reaction Mo(CH2CHCH2)Cp(CO)2* → Mo(CH2CHCH2)(CO)2* + (Cp)* on Mo(110) precovered with 1.7 CH2CHCH2 per nm², lateral cell area: 1.75 nm² by RPBE//rev-vdW-DF2 (remark: a lower path may have been missed; only an estimate, as no saddle converged; DFT didn't follow the whole path) => energy of the transition state relative to the gas-phase reactant 0.97 eV